DFT results

Task: estimate the r2SCAN result for MgO9Sr3V2 (space group P-3m1).
Answer: volume 11.6 Å³/atom

Task: estimate the r2SCAN+rVV10 result for AgCl5Rb2Sr (space group Cmc2_1).
Answer: computed least direct gap 3.56 eV

Q: What does r2SCAN give for V3Mn2Ga2 (space group R-3m)?
A: The mean Bader charge (V) is 0.50 e, the mean Bader charge (Mn) is -0.17 e and the mean Bader charge (Ga) is -0.58 e.

Task: estimate the r2SCAN+rVV10 result for SrMgSn2Se4 (space group P2/m).
Answer: bulk modulus 54 GPa

Task: estimate the r2SCAN result for Sc2MgO (space group R3m).
Answer: electrons per atom (filled shells, Sc 3d) 1.9, band centre from the Fermi level (filled shells, Sc 3d) -1.73 eV, electrons per atom (filled shells, O 2p) 4.9 and band centre from the Fermi level (filled shells, O 2p) -6.76 eV

Task: estimate the r2SCAN result for Ta2Nb2Rh (space group I4/mmm).
Answer: colour CIELAB (L*) 84, colour CIELAB (a*) -1, colour CIELAB (b*) 9 and colour CIELAB (C*) 9

Q: What does r2SCAN give for Rh2GaB2 (space group I4/mmm)?
A: The mean Bader charge (Rh) is -0.51 e, the mean Bader charge (Ga) is 0.47 e and the mean Bader charge (B) is 0.27 e.

Q: What does r2SCAN give for Ge2OSc2Y2 (space group I4/mmm)?
A: The magnetisation is 0.14 T and the spin polarisation at Fermi level is 36 %.

Task: estimate the r2SCAN shifted to the HSE06 gap result for Mg3O11Ta6 (space group P-3m1).
Answer: refractive index at long wavelengths 2.66, electronic permittivity 7.07, refractive index at 589 nm 2.75, birefringence at long wavelengths 0.152, birefringence at 589 nm 0.024 and onset of direct absorption at 1 per μm 1.72 eV

Q: What does r2SCAN + SOC give for F3MoNa3O3 (space group R3)?
A: The valence spin splitting is 6 meV and the conduction spin splitting is 0.00 meV.

Task: estimate the r2SCAN result for BGaLa2Pt6 (space group I4mm).
Answer: elastic constant (C11) 207 GPa, elastic constant (C12) 111 GPa, elastic constant (C13) 124 GPa, elastic constant (C33) 224 GPa, elastic constant (C44) 48.8 GPa and elastic constant (C66) 53.8 GPa

Q: What does r2SCAN give for Ag4Ba3In4 (space group C2/m)?
A: The plasma frequency is 3.37 eV, the rms Fermi velocity is 4.76 ×10⁵ m/s, the resistivity times mean free path is 22.2 ×10⁻¹⁶ Ω m², the lowest plasma frequency is 2.43 eV, the highest plasma frequency is 4.00 eV and the resistivity times mean free path along best axis is 15.4 ×10⁻¹⁶ Ω m².

Q: What does r2SCAN+rVV10 shifted to the HSE06 gap give for Br6HgNpRb2 (space group R-3)?
A: The computed onset above band gap is 0.07 eV, the onset of direct absorption at 10 per μm is 1.94 eV, the direct absorption at 589 nm is 23 per μm and the efficiency of an ideal solar cell 0.5 μm thick by direct absorption is 18.2 %.

Task: estimate the r2SCAN+rVV10 result for CaSb (space group P-62m).
Answer: electrons per atom (filled shells, Sb 5s) 1.8, band centre from the Fermi level (filled shells, Sb 5s) -8.95 eV, electrons per atom (filled shells, Sb 5p) 4.4 and band centre from the Fermi level (filled shells, Sb 5p) -2.04 eV

Task: estimate the r2SCAN shifted to the HSE06 gap result for BaPd2S4Sn (space group C2).
Answer: refractive index at 589 nm (at 12° from a) 1.90, refractive index at 589 nm (at 29° from c) 3.03 and refractive index at 589 nm (along b) 3.53

Task: estimate the r2SCAN result for Pd3Se2 (space group Cmcm).
Answer: formation energy -0.25 eV/atom